RPBE on r2SCAN geometries run on substitutional Be on the Ni site in amorphous Ni₆₀Nb₄₀, site-averaged (remark: not checked against measurements; a learned potential made the glass; only 2 sites gave a value; sites were chosen for an easy hop of the host's atom) finished: ΔE‡ for the hop into a neighboring Ni vacancy = 0.14 eV